Calculated properties

compound, symmetry, system, functional, remark, result
V₆CN₅, P3̄m1, -, mBEEF, -, volume 8.7 Å³ per atom
Ca3AlGa2Si2TaO14, C2, -, BEEF-vdW, -, volume 12.7 Å³ per atom
CuBS₂, I4̄2d, uniaxial strain ε = +1% along [110], GGA-PBEsol, -, lowest optical phonon at the zone centre (negative if imaginary) 100.6 cm⁻¹; mean electronic relative permittivity 8.646; long-wavelength refractive index (mean over directions) 2.941
SnPbSSe, R3̄m, (0001)-plane biaxial strain: -2%, r2SCAN+rVV10, -, volume 26.0 Å³ per atom
ordered Ga₀.₅Al₀.₅Sb, Pmm2, -, vdW-DF2, -, mean electron effective mass 0.03 electron masses
Ta₂Si₃C₅, P3m1, uniaxial strain ε = -1.5% along [0001], HSE06, -, "density of states within about 0.2 eV of the Fermi level 0.232 states/eV per atom; energy relative to the unstrained cell 3.074 meV/atom; uniaxial stress, positive in tension -5.567 GPa"
Pb₄SnSe₄Te, R3m, -, rVV10, without LO-TO splitting, highest zone-center phonon frequency 142 cm⁻¹
Be₂Ca₃BaN₄, Amm2, -, GGA-PBEsol, -, mean electron effective mass 0.31 electron masses